Computed values

We ran MACE-MPA-0 (machine-learned potential) on In$_3$Ga$_2$As$_4$Sb (R3m) and found that its atomic volume is 28.7 Å³ per atom.